Task: estimate the r2SCAN result for Ba3 C3 Co1 N3 (space group P6₃/m).
Answer: shear modulus 25 GPa and modulus of elasticity in tension 66 GPa

Q: What does r2SCAN+rVV10 give for C3 Li2 Nb5 (space group R3̄m)?
A: The shear modulus is 34 GPa and the modulus of elasticity in tension is 90 GPa.

Task: estimate the r2SCAN result for Fe6BP (space group P21/m).
Answer: shear modulus 77 GPa and modulus of elasticity in tension 202 GPa

Q: What does r2SCAN+U give for Ba1 Cu4 O17 P4 Ti1 (space group P42₁2)?
A: The shear modulus is 41 GPa and the modulus of elasticity in tension is 104 GPa.

Q: What does r2SCAN+U give for monazite LaCrO₄?
A: The shear modulus is 44 GPa and the modulus of elasticity in tension is 115 GPa.

Task: estimate the r2SCAN result for Li6 O6 U1 (space group R3̄m).
Answer: shear modulus 42 GPa and modulus of elasticity in tension 108 GPa

Task: estimate the r2SCAN+rVV10 result for LiMgVO4 (space group Cmcm).
Answer: shear modulus 62 GPa and modulus of elasticity in tension 156 GPa

Q: What does r2SCAN give for Sc2 Se1 Si1 (space group R3̄m)?
A: The shear modulus is 49 GPa and the modulus of elasticity in tension is 121 GPa.

Task: estimate the r2SCAN result for In1 Nb1 S2 (space group P6̄m2).
Answer: shear modulus 33 GPa and modulus of elasticity in tension 83 GPa

Q: What does r2SCAN give for Gd1 Li1 Te2 (space group R3̄m)?
A: The shear modulus is 19 GPa and the modulus of elasticity in tension is 48 GPa.

Task: estimate the r2SCAN result for CrB-type YCo (space group Cmcm).
Answer: shear modulus 31 GPa and modulus of elasticity in tension 80 GPa

Task: estimate the r2SCAN result for La3Ni2In7 (space group Cmmm).
Answer: shear modulus 31 GPa and modulus of elasticity in tension 81 GPa

Q: What does r2SCAN give for Ga2 Mg1 Sc1 (space group P4/mmm)?
A: The shear modulus is 61 GPa and the modulus of elasticity in tension is 143 GPa.

Q: What does r2SCAN give for Be1 Cu4 Hf1 (space group R3m)?
A: The shear modulus is 86 GPa and the modulus of elasticity in tension is 220 GPa.

Task: estimate the r2SCAN result for Pa2 Pt1 (space group Fmmm).
Answer: shear modulus 48 GPa and modulus of elasticity in tension 130 GPa

Q: What does r2SCAN give for Heusler Fe₂TiSi?
A: The shear modulus is 171 GPa and the modulus of elasticity in tension is 419 GPa.

Q: What does r2SCAN give for Au2 Ca1 Mg4 (space group P4₂/mnm)?
A: The shear modulus is 21 GPa and the modulus of elasticity in tension is 56 GPa.

Q: What does r2SCAN+U give for Mn3Fe2Ge3O12 (space group Ia-3d)?
A: The shear modulus is 58 GPa and the modulus of elasticity in tension is 154 GPa.

Task: estimate the r2SCAN result for Sc5Pd2 (space group Cccm).
Answer: shear modulus 24 GPa and modulus of elasticity in tension 66 GPa

Task: estimate the r2SCAN result for As5 Sc6 Se1 (space group C2/m).
Answer: shear modulus 64 GPa and modulus of elasticity in tension 155 GPa

Task: estimate the r2SCAN result for Cu1 Sb1 Se1 (space group Pmn2₁).
Answer: shear modulus 22 GPa and modulus of elasticity in tension 60 GPa

Task: estimate the r2SCAN+U result for Ba2 Cu2 La1 Nb1 O8 (space group Ima2).
Answer: shear modulus 68 GPa and modulus of elasticity in tension 174 GPa

Task: estimate the r2SCAN result for N3 P1 Si1 (space group P2₁).
Answer: shear modulus 117 GPa and modulus of elasticity in tension 277 GPa

Q: What does r2SCAN+D4 give for ScGeTe4 (space group Cmc21)?
A: The shear modulus is 14 GPa and the modulus of elasticity in tension is 35 GPa.